{"compound": "B2 cesium bromide", "method": "GW (G₀W₀@PBE)", "calculated VBM–CBM gap [eV]": 6.77, "experimental value": "band gap = 7.3 eV (CsCl type, mostly low-temperature values)"}
{"compound": "ordered MoS₁.₂₅Se₀.₇₅", "space_group": "P3m1", "system": "ε_biax = +1% in the (0001) plane", "method": "PBE+D3(BJ)", "remark": "without LO-TO splitting", "highest-frequency Γ mode without LO–TO splitting [cm^-1]": 455}
{"compound": "TlAlTe₂", "space_group": "I4/mcm", "method": "LDA", "remark": "doubtful: the gap is so narrow that the bands may be inverted", "effective mass of electrons [m_0]": 0.35}
{"compound": "TaZr₂W₄Al", "space_group": "P4/mmm", "system": "at the lattice parameters of TaNb₂W₄Al", "method": "SCAN", "DOS near EF (about ±0.2 eV) [states/eV per atom]": 0.925}
{"compound": "CaMgMn₂Bi₄", "space_group": "Pmm2", "method": "LDA", "net magnetic moment μ [μ_B/atom]": 0.00}
{"compound": "TiSiC₂", "space_group": "P6₃mc", "system": "ε_biax = +1.5% in the (0001) plane", "method": "PET-MAD-S 1.6 (machine-learned potential)", "strain energy per atom [meV/atom]": 6.282, "average of the two in-plane principal stresses (tension taken as positive) [GPa]": 5.620}
{"compound": "RbCsGeF₆", "space_group": "P3m1", "method": "WC", "calculated VBM–CBM gap [eV]": 5.83}
{"compound": "cupric oxide", "space_group": "P4/nmm", "system": "at the lattice parameters of SnO", "method": "rev-vdW-DF2", "DOS near EF (about ±0.4 eV) [states/eV per atom]": 0.467, "maximum zone-centre phonon frequency ω_max of the modelled cell [cm^-1]": 584.7}
{"compound": "zirconium disulfide", "space_group": "P3̄m1", "system": "ε_biax = -1% in the (0001) plane", "method": "PET-OMat-S+D3(BJ) (machine-learned potential)", "strain energy per atom [meV/atom]": 1.948, "average of the two in-plane principal stresses (tension taken as positive) [GPa]": -1.474}
{"compound": "In2AlN2As", "space_group": "P3m1", "method": "PET-OMat-S (machine-learned potential)", "remark": "without LO-TO splitting", "highest-frequency Γ mode without LO–TO splitting [cm^-1]": 554}
{"compound": "Co₁₂Ni₁₀InSi₆", "space_group": "F4̄3m", "method": "PBE", "formation energy [eV per atom]": -0.14}
{"compound": "CuZnAs", "space_group": "F4̄3m", "system": "ε_biax = -2% in the (001) plane", "method": "PBE+D3(BJ)", "DOS near EF (about ±0.2 eV) [states/eV per atom]": 0.119}